r2SCAN meta-GGA gives langasite-type La3Zn3SbSi2O14 a theoretical band gap of 4.0 eV.
r2SCAN meta-GGA gives La3GaCrS7 [P63, No. 173] a theoretical band gap of 0.4 eV.